DFT-PBE predicts that PtPdSi2 (Pmn21) (+2% uniaxial strain along [010]) has a theoretical VBM–CBM gap of 0.00 eV.

PET-MAD-S 1.6 (machine-learned potential) gives PbSi5C6 (P3m1) ((10-10) in-plane biaxial strain of -0.8%) a strain energy per atom of 1.862 meV atom⁻¹ and a mean in-plane stress σ∥ (positive = tensile) of -3.364 GPa.

DFT-PBEsol predicts that SnWO5 (Pm) (shear strain of +4.5% between the [001] and [010] directions) has a shear stress component of 2.089 GPa.

DFT-PBE predicts that wurtzite AlN ((0001) in-plane biaxial strain of -0.5%) has a wavenumber of the lowest-lying optical phonon at the Brillouin zone centre (negative if imaginary) of 235.4 cm⁻¹.